Compound & Symmetry & Method & Formation energy per atom [eV per atom] \\
\hline
KAg7Mg16Al8Te32 & I-42m & HSEsol & -0.8 \\